crystal	space group	functional	ΔE_mix vs. F-43m MnRuNiGa and F-43m MnFeNiGa [meV atom⁻¹]
Ga2Ni2RuFeMn2	No. 115	LDA	-0.655